r2SCAN predicts that the Ca-Ga compound CaGa in No. 166 has an E<sub>f</sub> of -0.5 eV/atom. r²SCAN+rVV10 predicts that NbGa31Sb8As24 in R3m has an E<sub>f</sub> of -0.3 eV/atom. r²SCAN+D4 predicts that HfTeSe in No. 156 has an E<sub>f</sub> of -1.3 eV/atom. r2SCAN gives the lanthanum nickel phosphide LaNi<sub>2</sub>P<sub>2</sub> in No. 139 (no spin) an E<sub>f</sub> of -1.1 eV/atom. r²SCAN+rVV10 predicts that Nb2CAs MAX phase in P63/mmc has an E<sub>f</sub> of -0.8 eV/atom. r²SCAN+rVV10 gives C54 TiGe2 in Fddd an E<sub>f</sub> of -0.4 eV/atom. r2SCAN predicts that the scandium palladium germanide ScPdGe in No. 189 has an E<sub>f</sub> of -1.0 eV/atom. r²SCAN+rVV10 gives the strontium tin antimonide SrSn<sub>3</sub>Sb<sub>4</sub> in No. 62 an E<sub>f</sub> of -0.3 eV/atom.